DFT results

MoRu12 [Im-3] by r2SCAN -> average volume per atom 14.2 Å^3/atom
Ir2NiCuAl6 [Amm2] by PBEsol -> calculated energy band gap 0.00 eV
In4BiAs2Sb [C222], ordered P-4m2 structure by PBEsol -> average volume per atom 32.1 Å^3/atom
TaRuW2Mo2 [I4/mmm], fixed TaTiW2Mo2 cell by HSE06 -> density of states N(E) averaged over approximately EF ± 0.4 eV 0.722 states/eV per atom
Ba2SrIn2As4 [C2/m], under biaxial strain of +0.8% in the (001) plane by TPSS -> calculated direct band gap 0.296 eV
AgCuAu3Sn3 [P3m1] by PBEsol -> calculated energy band gap 0.00 eV
ordered ZrS0.5Se1.5, sheet by vdW-DF-cx (remark: doubtful) -> conduction band minimum below the vacuum level 5.29 eV
In2Ga5P6Sb [R3m] by MS0 (remark: doubtful: it includes the strain energy of another functional's geometry) -> heat of formation -0.29 eV/atom